We ran rVV10 on cobalt aluminum chloride (CoAlCl6) (space group C2) (remark: doubtful) and found that its effective mass of electrons is 4.38 mₑ.
We ran MS1 on a neutral Ge vacancy defect (v_{Ge}) (site 2 of 7) in ordered Sn0.375Ge0.4375Si0.1875 (space group Pm) (32-atom supercell, referenced to the pure elements) (remark: doubtful: it includes the strain energy of another functional's geometry) and found that its energy of formation is 1.86 eV.
When Mo incorporated on the W sublattice (Mo_{W}) (site 4 of 4) in intermetallic NbW7 (space group P4/mmm) (1 out of 28) is calculated with r2SCAN+SOC (remark: doubtful: it includes the strain energy of another functional's geometry), the substitution energy E_sub is -0.02 eV.
We ran DFT-r2SCAN on the (010) surface of intermetallic CaRhZn (space group Pnma) (film thickness 4.4 Å) and found that its mean nearest-neighbour (NN) spacing is 2.569 Å, its film thickness measured between the outermost atomic centers is 2.585 Å and its closest atom–atom distance is 2.445 Å.
When a neutral Se interstitial in K2Y4Cu4Se9 (space group C2/m) (38-atom cell, from the pure elements) is calculated with DFT-PBEsol (remark: doubtful: it relaxed to a cell whose proportions differ from the given one's by over 8%), the energy of formation is 0.57 eV.
When the (100) surface of intermetallic ScPd5Ag2 (space group I4/mmm) (film thickness 6.0 Å) is calculated with DFT-PBEsol (remark: doubtful), the DOS near EF (about ±0.2 eV) is 0.479 states/eV per atom.
When WCo3Ni4 (space group I4/mmm) is calculated with DFT-r2SCAN, the lattice parameter along the a axis is 3.485 Å and the unit-cell parameter c is 14.74 Å.
When ZrIr2In (space group I4/mmm) is calculated with DFT-HSE06, the calculated E_gap is 0.00 eV.
When a neutral F interstitial defect (F_{i}) in cesium zinc arsenide (CsZnAs) (space group P63/mmc) (24-atom supercell, referenced to the pure elements) is calculated with BEEF-vdW (remark: doubtful: it includes the strain energy of another functional's geometry), the energy of formation is -3.63 eV.
We ran DFT (LDA) on a (110)-oriented film of intermetallic FeIr4Zn (~8 Å thick, outermost Fe replaced by Mn) and found that its work function Φ is 5.16 eV.
We ran DFT-HSE06 on As1 Ga4 N1 P2 (space group Cm) and found that its calculated largest spacing between adjacent energy levels near the Fermi level is 0.407 eV and its calculated occupied-unoccupied gap is 0.407 eV.
When the (11-20) surface of AuCu5Sn6 (space group R-3) (3.6 Å film) is calculated with DFT-r2SCAN, the mean nearest-neighbour (NN) spacing is 2.559 Å, the film thickness measured between the outermost atomic centers is 2.122 Å and the closest atom–atom distance is 2.517 Å.